Simulation summary

[optB88-vdW] InRhF6 in C2/m, two-dimensional (2D) nanosheet, 3 layers thick: ionization potential (IP) = 7.57 eV
[MS-PBEl] InBiS in C2/m, two-dimensional (2D) nanosheet, 3 layers thick: ionization potential (IP) = 4.67 eV
[MS2] FeAl3 (001) surface in P42/mnm, 15.7 Å thick layer: ionization potential (IP) = 3.88 eV
[r2SCAN+D3(BJ)] HfZr2S3Se3 in Cm, two-dimensional (2D) nanosheet, 2 layers thick (remark: doubtful): ionization potential (IP) = 6.08 eV
[TASK] FePbO3 in R-3, sheet, 2 layers: ionization potential (IP) = 3.99 eV
[r2SCAN+D3(BJ)] Sc2S2BrI, two-dimensional (2D) nanosheet (remark: doubtful): ionization potential (IP) = 6.50 eV
[WC] WMoSeTe3, two-dimensional (2D) nanosheet (remark: doubtful): ionization potential (IP) = 5.10 eV
[HSE06+D3] InSe2 in C2/m, two-dimensional (2D) nanosheet, layer number N = 1: ionization potential (IP) = 6.08 eV
[DFT-PBEsol] KZnSb (11-20) surface in P-6m2, 6.7 Å thick layer: ionization potential (IP) = 3.78 eV
[DFT-PBEsol] scheelite-type CaMoO4 in I41/a, (001) surface, 8.5 Å film: ionization potential (IP) = 7.42 eV
[rVV10] Li2ReBr6 in P-31m, two-dimensional (2D) nanosheet, 2 layers thick (remark: not the ground state): ionization potential (IP) = 6.29 eV
[DFT-PBEsol] Ga3Al2N2Sb3 (010) surface in Cm, 7.7 Å thick layer: ionization potential (IP) = 4.80 eV
[DFT-PBEsol] K2Li2SnTe4 (110) surface in Fmm2, 13.0 Å thick layer: ionization potential (IP) = 5.41 eV
[DFT-HSE06] BaCrS2 in P4/nmm, (100) surface, 6.8 Å film: ionization potential (IP) = 3.65 eV
[DFT-PBEsol] CaAg2GeS4 (100) surface in I222, 13.5 Å thick layer: ionization potential (IP) = 5.61 eV
[MS-B86bl] ordered Zr0.5Ti0.5O2, (110)-oriented film, approximately 7 Å in thickness, {100}-oriented with respect to the parent tetragonal axes: ionization potential (IP) = 7.43 eV
[vdW-DF-cx] Ba2PN3 (110) surface in Cmcm, 5.5 Å thick layer: ionization potential (IP) = 2.58 eV
[DFT (LDA)] In2S2Se in C2/c, (001) surface, 14.9 Å film: ionization potential (IP) = 6.41 eV
[DFT-r2SCAN] Rb2MgCl2I2 (100) surface in I4/mmm, 7.6 Å thick layer: ionization potential (IP) = 5.44 eV
[DFT-HSE06] ordered Rb0.5Na2.5As (010) surface in Immm, 4.5 Å thick layer: ionization potential (IP) = 2.91 eV
[DFT-HSE06] BaIn2Te4 (100) surface in I422, 4.2 Å thick layer: ionization potential (IP) = 5.90 eV
[DFT (LDA)] HfZr2S6 in R-3, sheet, 2 layers: ionization potential (IP) = 6.57 eV
[HISS] CaF2 (311) surface in Fm-3m, 6.5 Å thick layer: ionization potential (IP) = 10.50 eV [experimental value: CaF2 (Fm-3m): ionisation energy 11.96 eV (printed as work function, Fermi energy plus half the gap)]
[r2SCAN+SOC] Cu2HgGeS3Te (010) surface in Cm, 7.9 Å thick layer: ionization potential (IP) = 5.59 eV